- MnNi2Al (Fm-3m), (110) surface, 6.1 Å film: CHGNet 0.3.0 (machine-learned potential) surface energy 1.19 J/m²
- Hf6C5 (C2/m), (110) facet, 9.4 Å thick film: PBE surface energy 2.69 J/m²
- BaSeS (Cc), (010) facet, 7.2 Å thick film: PBE+D3(BJ) (remark: doubtful: it includes the strain energy of another functional's geometry) surface energy 0.74 J/m²
- CrSi2-type TaGe2, (0001) facet, 11.2 Å thick film: PBE (remark: doubtful: it includes the strain energy of another functional's geometry) surface energy 1.70 J/m²
- GeSiN2O (P21), (001) surface, 19.3 Å film: revPBE (remark: doubtful: it includes the strain energy of another functional's geometry) surface energy 1.38 J/m²
- D023 Al3Zr (I4/mmm), (100) facet, 8.0 Å thick film: SevenNet-l3i5 (machine-learned potential) surface energy 1.45 J/m²
- SiO2 (I-4), (110) facet, 18.5 Å thick film: PBE (remark: doubtful: it includes the strain energy of another functional's geometry) surface energy 1.72 J/m² [lab value: SiO2 (phase not stated): mean surface energy 0.2577 J/m² (powder, filler surface in air, sum of dispersion and polar components, gravimetric wetting measurement)]
- Zn2CdO3 (P3m1), (11-20) facet, 10.1 Å thick film: PBE surface energy 0.63 J/m²
- bcc W, (111) facet, 3.6 Å thick film: r2SCAN surface energy 3.77 J/m² [lab value: W (Im-3m): mean surface energy 2.9 J/m² (crystal-vapor)]
- C40 NbSi2, (0001) facet, 4.4 Å thick film: PET-OMAD-S (machine-learned potential) surface energy 2.10 J/m²
- TiO2(B) (C2/m), (100) facet, 5.8 Å thick film: r2SCAN surface energy 0.54 J/m² [lab value: TiO2 (rutile, P42/mnm): mean surface energy 2.2 J/m² (calorimetry)]
- Pt2GeSi (Pmn21), (100) facet, 3.7 Å thick film: PBEsol (remark: doubtful: it includes the strain energy of another functional's geometry) surface energy 1.30 J/m²
- Al12Nb (Im-3), (001) facet, 11.4 Å thick film: PBEsol surface energy 1.19 J/m²
- Sc2Pt (Pnma), (001) surface, 16.5 Å film: revPBE (remark: doubtful: it includes the strain energy of another functional's geometry) surface energy 1.16 J/m²
- In2GaAs2Sb (P3m1), (11-20) surface, 8.6 Å film: PBE (remark: doubtful: it includes the strain energy of another functional's geometry) surface energy 0.30 J/m²
- L10 PdPt (P4/mmm), (101) surface, 9.1 Å film: PET-MAD-S 1.6 (machine-learned potential) surface energy 1.63 J/m²